Simulation summary

Formula; Symmetry; Theory; Heat of formation [eV per atom]
tetragonal BaC3Si6Th2W6; P4/mmm; r2SCAN; -0.35